Computed values

Compound  System  Functional  Remark  Result
one F atom replacing one O atom in amorphous Ga-Zn oxide (Ga:Zn atomic ratio 1:2)  O site originally coordinated by four Zn atoms at 1.95, 1.97, 2.00 and 2.02 Å  DD-PBE0  a learned potential made the glass; not checked against measurements; one site in one model; includes a lasting rearrangement of the glass  O vacancy filling energy relative to ½F2 (q = 0 empty, q = +1 filled, EF at the CBM, negative if exothermic) -4.69 eV; O vacancy filling energy relative to ½F2 (q = +2 empty, q = +1 filled, EF at the CBM, negative if exothermic) -6.14 eV
single Cl-for-O substitution in an amorphous oxide with cation composition In:Ga:Zn = 4:1:1  O site coordinated by one Ga (2.00 Å), one Zn (2.07 Å) and two In (2.27, 2.30 Å) in the pristine host  HSE06 (relaxed in HSE06)  a learned potential made the glass; not checked against measurements; one site in one model  O vacancy filling energy relative to ½Cl2 (q = +2 empty, q = +1 filled, EF at the CBM, negative if exothermic) -1.16 eV